- O_i near the SiO2/Si0.75Ge0.25(110) interface, Si0.75Ge0.25 strained to Si, 0.3 Å into the Si0.75Ge0.25 from interface 1, bonded to 2 Si at charge 0, bonded to 2 Si at charge -2, Fermi level at the VBM of Si0.75Ge0.25, against O2 molecules: HISS (remark: one site in one model; its rebonding leaves an atom further out short of a bond; not checked against measurements) E^f (q = -1) 0.36 eV
- cuprite (Cu2O), pair made of zinc substituting for copper and sodium substituting for copper (Zn_Cu–Na_Cu), minimum-energy configuration at every charge state: HSEsol (remark: not checked against measurements) defect relaxation volume in charge state +1 at E_F = E_VBM 10.2 Å³, Ω_rel for q = +1 with E_F at the conduction-band minimum 13.9 Å³, minimum dE_f/dε over defect orientations for biaxial tensile strain in the (001) plane, q = +1, E_F at the VBM -22 meV/%, maximum dE_f/dε over defect orientations for biaxial tensile strain in the (001) plane, q = +1, E_F at the VBM -20 meV/%, minimum ∂E_form/∂ε over orientations, uniaxial tension along [110] with lateral relaxation, charge state +1, Fermi level at E_v -24 meV/%, max ∂E_form/∂ε for [110] uniaxial stress, tension positive, maximum taken over orientations, charge state q = +1, ε_F = VBM 10 meV/%
- gaseous TaF4(NiPr2)⁺, doublet, cation of: (diisopropylamido)tetrafluorotantalum: ωB97X-D3(BJ) (remark: the ion is at best metastable) E_ZPE 5.572 eV
- a single Pd adatom at an A step (with a square microfacet) of Al(111): r²SCAN+rVV10 (remark: this method missed its lab check on barriers; the adatom is metastable, as it's lower once it enters or rearranges the surface) upper-terrace diffusion barrier (hopping) 0.071 eV, diffusion barrier for hopping along the lower step edge 0.654 eV, E_a for step descent by hopping (initial state at the upper step edge) 0.693 eV, Schwoebel barrier for hopping over the step edge (descent saddle less terrace saddle) 0.567 eV, exchange barrier for interlayer transport down the step, measured from the upper-edge site 0.008 eV, ΔE_ES for the exchange mechanism, E_TS(descent) − E_TS(terrace) -0.118 eV